Computed values

MGGAC run on Bi2O8RuTi (space group Amm2, #38) finished: density of states N(E) averaged over approximately EF ± 0.4 eV = 0.373 states/eV per atom
r2SCAN run on LaNaNiO6W (space group P21/m, #11), neutral O vacancy (V_O) (site 4 of 4), cell size N_atoms = 40 finished: total spin magnetic moment of the cell = 6 μ_B, maximum local spin moment = 1.632 μ_B
M06-HF run on CuGaSTe (space group Cc, #9) finished: onset of the high-absorption region (α ≥ 10/μm) = 7.380 eV, R at 589 nm = 13.71 %, refractive index at a wavelength of 589 nm = 2.176, extinction coefficient at 589 nm = 0.000, refractive index at a wavelength of 193 nm = 2.617, extinction coefficient at 193 nm = 0.000
HSE06 run on Al2GaN4Sc (space group Cmmm, #65), neutral antisite Al on the Ga sublattice (Al_Ga), 32-atom supercell, referenced to the pure elements (remark: doubtful: it includes the strain energy of another functional's geometry) finished: formation energy E_f = -2.6 eV